Simulation summary

orthorhombic GaMnMg2N4 [Pmn2_1] by r²SCAN => μ0M 0.25 T
monoclinic Pt3Pd2Rh3 [C2/m] by r²SCAN => μ0M 0.40 T, DOS spin polarization at EF 12 %
CaLaFeMoO6 [Pc] by r²SCAN+U => μ0M 0.29 T
Nb5Mo4Fe [P4/mmm] by r²SCAN => μ0M 0.074 T, DOS spin polarization at EF 9 %